Within HSE06 hybrid DFT, a neutral Al vacancy in YTaAl (P4/nmm) (24-atom cell) is found to have a density of states within about 0.4 eV of the Fermi energy of 0.679 states/eV per atom. Within r2SCAN meta-GGA, the (100) surface of ScNiP (Pnma) (12.5 Å film) is found to have a mean nearest-neighbor separation of 2.379 Å, a slab thickness between the outermost nuclei of 12.10 Å and a shortest interatomic distance of 2.184 Å. Within HSE06 hybrid DFT, a neutral Bi-on-Ag antisite defect in BiZnAg (#12) (24 atoms per supercell) is found to have a density of states within about 0.4 eV of the Fermi energy of 0.270 states/eV per atom. Within EAM (force field), Zr4Ti4Cu3Ag (I4mm) (remark: doubtful: it relaxed to a cell whose proportions differ from the given one's by over 8%) is found to have a cell volume per atom of 18 Å3/atom. Within DFT (PBEsol), a Co-on-Ni substitution in In4Ni2Mg (#166) (site fraction 1/8) is found to have a density of states within about 0.4 eV of the Fermi energy of 0.522 states/eV per atom. SrCa2Cu9 (C2/m) was studied in PET-MAD-S 1.6 (machine-learned potential), where its cell volume per atom equals 16 Å3/atom. Within SCAN, TaGa8Te7 (#164) (large pair separation) is found to have a density of states within about 0.4 eV of the Fermi energy of 0.229 states/eV per atom. Within HSE06 hybrid DFT, Cr2FeSe4 (#12) (remark: doubtful: the run may have ended in a false, metastable or unconverged electronic or spin state) is found to have a net magnetic moment μ of 0.9 μB/atom. Within HSE06 hybrid DFT, a neutral Ge vacancy defect in AuHf4GeN2 (#187) (32 atoms per supercell) is found to have a density of states within about 0.4 eV of the Fermi energy of 0.317 states/eV per atom. a (10-10)-oriented ZrLa2CaO6 surface (#148) (film thickness 3.4 Å) was studied in HSE06 hybrid DFT, where its calculated smallest direct gap equals 4.257 eV. Within r2SCAN+rVV10, a Si-on-Al substitution (next to 7 Ag and 5 Al) in Al7Ag5 (#10) (site fraction 1/14) is found to have a density of states within about 0.4 eV of the Fermi energy of 0.303 states/eV per atom. NaKTeBr6 (#149) was studied in r2SCAN+rVV10, where its formation enthalpy equals -1.3 eV atom⁻¹.